We ran rev-vdW-DF2 on the reaction Al(hfac)(CH3)* → Al(CH3)* + hfac* on Ru(0001) (hfac: hexafluoroacetylacetonate) (remark: this method missed its lab check) and found that its activation energy from the adsorbed reactant is 1.18 eV. When CHCC* → CH* + C2* on Al/Ni-terminated NiAl(110) is calculated with RPBE//rev-vdW-DF2, the activation energy from the adsorbed reactant is 1.34 eV. We ran optB88-vdW//rev-vdW-DF2 on the H-transfer step from adsorbed CHCCCH to the Mo(110) surface, CHCCCH* → CHCCC* + H* (remark: the same calculation in rev-vdW-DF2 missed its lab check) and found that its activation energy from the adsorbed reactant is 0.95 eV and its E_a,app (from the gas-phase reactant) is -4.53 eV. We ran rev-vdW-DF2 on the decomposition of adsorbed Rh(acac)3 to adsorbed Rh(acac)2 and adsorbed acetylacetonate on the rhodium (111) surface precovered with 5.1 hydrogen atoms per square nanometer (1.57 nm² cell, acac: acetylacetonate) (remark: this method missed its lab check on clean surfaces' barriers; DFT didn't follow the whole path) and found that its activation energy from the adsorbed reactant is 0.99 eV. When the reaction NH2(a) → NH(a) + H(a) on RhSi(011) in the MnP structure with Si termination (axes b < a < c) is calculated with RPBE//rev-vdW-DF2, the activation energy from the adsorbed reactant is 2.00 eV. When the reaction SiIOCH(CH3)2* → CH3CH(CH3)O* + SiI* on Si-terminated C54-TiSi2(111) is calculated with RPBE//rev-vdW-DF2, the activation energy from the adsorbed reactant is 1.04 eV. We ran RPBE//rev-vdW-DF2 on decomposition of adsorbed Ir(CH2CHCH2)(CH2CCH2) to adsorbed Ir(CH2CHCH2) and adsorbed CH2CCH2 on the Ir(211) surface and found that its activation energy from the adsorbed reactant is 0.75 eV. We ran rev-vdW-DF2 on the reaction Cu(hfac)(vtms)* → Cu(vtms)* + hfac* on Al-terminated θ-CuAl2(001) (hfac: hexafluoroacetylacetonate, vtms: vinyltrimethylsilane, SiC5H12) (remark: this method missed its lab check; the barrier may be too low, as DFT didn't follow the whole path; it probably has a faster way to split) and found that its activation energy from the adsorbed reactant is 0.12 eV and its E_a,app (from the gas-phase reactant) is -3.23 eV.